Simulation summary

1. AlGaIn₂Ca (space group I4̄m2, no. 119): PBEsol+D3(BJ) DOS within ~0.2 eV of E_F 0.269 states/eV per atom
2. ordered Ge₀.₁Sn₀.₉ (space group R3m, no. 160), under biaxial strain of +1.5% in the (0001) plane: HISS DOS within ~0.2 eV of E_F 0.038 states/eV per atom, E_strain 5.167 meV/atom, average in-plane normal stress (+ tensile, − compressive) 1.626 GPa
3. Nb₂S (space group P4/nmm, no. 129), +3% strain applied along the [110] axis: rVV10 DOS within ~0.2 eV of E_F 0.669 states/eV per atom, E_strain 10.76 meV/atom, uniaxial stress σ (positive in tension) 6.523 GPa
4. Zr3Cu2 (space group I4/mmm): r²SCAN+SOC DOS within ~0.2 eV of E_F 0.736 states/eV per atom
5. Ni5Al3 (space group Cmmm), +1% biaxial strain in the (100) plane: r²SCAN+rVV10 DOS within ~0.2 eV of E_F 0.493 states/eV per atom, E_strain 1.494 meV/atom, average in-plane normal stress (+ tensile, − compressive) 1.666 GPa
6. ScZrZnCd (space group I4/mmm): hybrid DFT (HSE06) DOS within ~0.2 eV of E_F 0.619 states/eV per atom
7. MoTiSe₃Te (space group P3m1, no. 156): rev-vdW-DF2 DOS within ~0.2 eV of E_F 0.423 states/eV per atom, isotropic shear modulus μ (Hill approximation) 22.54 GPa, VRH-averaged elastic modulus E 57.59 GPa, elastic stiffness coefficient c11 131.2 GPa, elastic stiffness coefficient c12 40.30 GPa, elastic stiffness coefficient c13 13.79 GPa
8. Si₂CGe (space group Fmm2, no. 42), -2.4% uniaxial deformation along [001], cell otherwise fixed: GFN1-xTB (tight binding) DOS within ~0.2 eV of E_F 0.080 states/eV per atom, E_strain 5.331 meV/atom, uniaxial stress σ (positive in tension) -4.042 GPa
9. Ga₃Ru₄Mn (space group R3̄m, no. 166): optB86b-vdW (remark: not the ground state) DOS within ~0.2 eV of E_F 0.744 states/eV per atom, spin polarization near the Fermi level 23.41 %, highest spin magnetic moment among all atomic sites 2.573 μB
10. BiTi₂ (space group I4/mmm, no. 139), (100) plane strained biaxially by +3%, remaining dimensions unchanged: DFT (r2SCAN) DOS within ~0.2 eV of E_F 1.094 states/eV per atom, E_strain 23.26 meV/atom, average in-plane normal stress (+ tensile, − compressive) 5.459 GPa
11. Pb₂Ge₃C (space group Imm2, no. 44), with the lattice vectors of Sn₂Ge₃C: DFT (PBEsol) (remark: doubtful) DOS within ~0.2 eV of E_F 0.198 states/eV per atom
12. NiCuLaP₂ (space group I4̄m2, no. 119): DFT (r2SCAN) DOS within ~0.2 eV of E_F 0.458 states/eV per atom, intraband plasma frequency ω_p (isotropic average) 4.219 eV, ab-plane unscreened plasma frequency 4.324 eV, Drude plasma energy ħω_p along the c axis 4.000 eV, direction-averaged resistivity scaling figure of merit (ρ_0λ) 13.77 10⁻¹⁶ Ω m², bulk resistivity × MFP, basal plane 13.30 10⁻¹⁶ Ω m²
13. ZnCdHf (space group P4/nmm, no. 129), with the lattice vectors of HfAgZn: OFR2 DOS within ~0.2 eV of E_F 0.562 states/eV per atom
14. Ca4SbAs (space group P4/mmm): OFR2 DOS within ~0.2 eV of E_F 0.452 states/eV per atom
15. NiIr₂La₂ (space group Immm, no. 71): DFT-LDA DOS within ~0.2 eV of E_F 0.512 states/eV per atom
16. Nb₂Mg₃ (space group R3̄m, no. 166): TM DOS within ~0.2 eV of E_F 0.775 states/eV per atom